formula	space group	case	functional	remark	result	experimental value
TiNb₂SiC₄	No. 156	[11̄00], [0001] shear strain component = +4.5%	HSE06 hybrid DFT	-	computed E_gap 0.00 eV	-
KTaO3	Pm-3m	-	HSE06 hybrid DFT	-	length of lattice vector a 3.986 Å; mass density 7.027 g/cm^3; average nearest-neighbor distance ⟨dNN⟩ 2.158 Å	a = 3.989 Å (perovskite, cubic, 298 K), density = 7.022 g/cm³ (cubic perovskite, calculated from crystal structure)
MgZn2STeSe	C2	-	HISS	doubtful: it includes the strain energy of another functional's geometry	excess enthalpy over a mechanical mixture of Imm2 MgZn₂SSe₂ and Imm2 MgZn₂STe₂ 8.685 meV atom⁻¹	-
ReRh₂ intermetallic	No. 63	(010) plane strained biaxially by +2%	HSE06 hybrid DFT	-	N(E) within ~0.2 eV of EF 0.480 states/eV per atom; strain energy 23.14 meV atom⁻¹; mean in-plane stress σ∥ (positive = tensile) 13.07 GPa	-
Mg4ZnS3Se2	R3m	+0.5% biaxial strain in the (0001) plane	rSCAN	-	computed E_gap 2.74 eV	-
calcium scandium oxide CaSc₂O₄	No. 227	-	rigid-ion Morse (force field)	without LO-TO splitting	top zone-centre optical mode 776 1/cm	-
lanthanum cobalt nickel arsenide LaCoNiAs₂	No. 119	uniaxial strain ε = -1% along [001]	rMS-RPBEl	doubtful: it relaxed to a cell whose proportions differ from the given one's by over 8%	cell volume per atom 17.4 Å3/atom	-
HfSn5Se12	C2	-	DFT-LDA	doubtful: it includes the strain energy of another functional's geometry	excess enthalpy over a mechanical mixture of Fdd2 SnSe₂ and Fdd2 HfSe₂ 54.53 meV atom⁻¹	-
YLu3Zr2P6	Amm2	+1.5% biaxial strain in the (010) plane, other dimensions held	r2SCAN meta-GGA	-	lowest Γ-point phonon frequency excluding acoustic modes (imaginary reported as negative) 79.92 1/cm	-
magnesium mercury zinc telluride MgHg₂Zn₅Te₈	No. 156	-	M06-2X	-	computed min. direct gap 3.713 eV	-
Pd4InGaAl4	C2/m	-1% uniaxial strain along [001]	GGA-PBEsol	-	lowest Γ-point phonon frequency excluding acoustic modes (imaginary reported as negative) 57.69 1/cm	-
Ti₂Ni₂Ga intermetallic	No. 65	-	HSE06 hybrid DFT	-	computed E_gap 0.00 eV	-
scheelite WSrO₄	No. 88	uniaxial strain ε = -0.8% along [110]	DFT-LDA	-	computed E_gap 4.41 eV	-
spinel Ga₂ZnO₄	No. 227	-	r2SCAN meta-GGA	-	length of lattice vector a 8.328 Å; mass density 6.183 g/cm^3; average nearest-neighbor distance ⟨dNN⟩ 1.976 Å	a = 8.34 Å (H1_1 (spinel type), diffraction), density = 6.15 g/cm³
nickel germanide Ni₂Ge	No. 194	(112̄0) plane strained biaxially by -0.5%	PET-OMat-S (machine-learned potential)	-	cell volume per atom 11.8 Å3/atom	-
barium copper nickel oxide Ba₂CuNiO₄	No. 12	(001) plane strained biaxially by -1%	SevenNet-l3i5+D3(BJ) (machine-learned potential)	without LO-TO splitting	top zone-centre optical mode 564 1/cm	-
BaZrAs2O8	P-3m1	-	r2SCAN meta-GGA	-	orientationally averaged effective hole mass (harmonic average) 2.012 mₑ	-
Ru₃Ir intermetallic	No. 25	lattice fixed to that of Ru₃Ni	BLYP	-	N(E) within ~0.2 eV of EF 0.844 states/eV per atom; mean Fermi speed 5.681 10⁵ m/s	-
scandium cadmium aluminum oxide ScCd₃AlO₆	No. 160	lattice fixed to that of ScZn₃AlO₆	HSE06 hybrid DFT	-	computed E_gap 2.54 eV	-
HgCuNaGeSSe₃	No. 1	-	SevenNet-0 (machine-learned potential)	without LO-TO splitting	top zone-centre optical mode 335 1/cm	-
PdAu intermetallic	No. 166	-	r2SCAN meta-GGA	-	length of lattice vector a 2.849 Å; c lattice constant 13.83 Å; mass density 15.55 g/cm^3; average nearest-neighbor distance ⟨dNN⟩ 2.831 Å; average distance between Au and its 12 nearest neighbours 2.840 Å	-
magnesium tin fluoride MgSnF₆	No. 225	-	r2SCAN meta-GGA	-	ε(0) 4.5	-
Y2Pd2O5	P42/m	-	r2SCAN+D3(BJ)-ATM	-	ε(0) 17.1	-
Ge₇S₃Se₄	No. 160	-	PBEsol0	doubtful	computed E_gap 0.94 eV	-
SnAg₂BaS₂Se₂	No. 5	+2% biaxial strain in (001), no Poisson relaxation	PET-OMat-S+D3(BJ) (machine-learned potential)	-	strain energy 5.022 meV atom⁻¹; mean in-plane stress σ∥ (positive = tensile) 1.449 GPa	-
indium oxide In₂O₃	No. 12	-	r2SCAN meta-GGA	-	lowest Γ-point phonon frequency excluding acoustic modes (imaginary reported as negative) 45.96 1/cm	-
La₃Ga₂ intermetallic	No. 139	-	DFT-LDA	-	N(E) within ~0.2 eV of EF 1.057 states/eV per atom	-
Cu2NiCo	P4/mmm	-	EAM (force field)	-	c44 101.2 GPa; isotropic Poisson ratio (VRH) 0.299; polycrystalline longitudinal sound velocity 5.160 km s⁻¹; speed of sound (shear waves, polycrystal) 2.763 km s⁻¹; Debye temperature from elastic wave velocities 408.5 K	-
K4SeSO6	P3m1	-	GGA-PBEsol	-	Debye temperature from elastic wave velocities 185.8 K	-
Ba₂Ag₃Ga intermetallic	No. 25	-	GGA-PBEsol	-	length of lattice vector a 4.326 Å; cell length b 4.759 Å; c lattice constant 8.121 Å; mass density 6.635 g/cm^3; average nearest-neighbor distance ⟨dNN⟩ 2.931 Å	-
Ti₂Ru₃RhAl₂ intermetallic	No. 119	-	GGA-PBEsol	-	incompressibility 227 GPa	-
GaCdAsS	No. 160	-	GGA-PBEsol	-	cell volume per atom 23.6 Å3/atom	-